C5H8ClN3 (space group C2/m) was studied in r2SCAN+rVV10, where its distance to the next valence band equals 0.13 eV.
monoclinic Ge₄Te₃Se (space group P2/c) was studied in r2SCAN+rVV10, where its distance to the next valence band equals 0.56 eV.